Computed values

According to r²SCAN+rVV10, trigonal BiSbTe₂ (space group P3m1) has a shear modulus G of 16 GPa and a Young modulus of 41 GPa.

According to r²SCAN+rVV10, orthorhombic PaRb₃Se₄ (space group Cmmm) has a B0 of 27 GPa.